Compound & Symmetry & Functional & Formation energy [eV per atom] \\
\hline
SmAg3Se3 & R-3, rhombohedral & r2SCAN+rVV10 & -0.85 \\